Simulation summary

K1 S2 Y1 [#166], (11-20) facet, 4.1 Å thick
functional: PBE
electron affinity: 2.30 eV

indium tantalate (InTaO4), (001)-oriented film, ~8 Å thick, outermost O replaced by Se
functional: PBEsol
electron affinity: 5.52 eV

Hg1 Mg1 S2 [#160], (11-20) facet, 8.1 Å thick
functional: HSE06@PBE
electron affinity: 3.98 eV

Hg5 Se2 Te3 [#160], (11-20) facet, 9.0 Å thick
functional: PBEsol
electron affinity: 4.47 eV

MgSn2O3 [P21/m], (010) surface, 8.0 Å film
functional: HSE06@PBE
electron affinity: 2.95 eV

Pb1 S1 Sn1 Te1 [#160], (11-20) facet, 11.0 Å thick
functional: LDA
electron affinity: 4.24 eV

Al2 Ga1 In1 O6 [#164], (10-10) facet, 10.9 Å thick
functional: HSE06@PBE
electron affinity: 3.72 eV

rhombohedral Bi2Se3 [R-3m], sheet, 3 layers
functional: r²SCAN+D3(BJ)
electron affinity: 5.06 eV

Mo1 S4 W1, isolated sheet
functional: PBE0
electron affinity: 3.72 eV

aluminum nitride (AlN), (110)-oriented film, thickness t ≈ 11 Å
functional: revPBE
electron affinity: 2.79 eV

WMoSe2Te2 [Pm], sheet, 3 layers
functional: r2SCAN
remark: doubtful
electron affinity: 3.89 eV

tungsten diselenide (WSe2), Mo_W in a sheet, substitution level 1/12
functional: PBE
electron affinity: 3.49 eV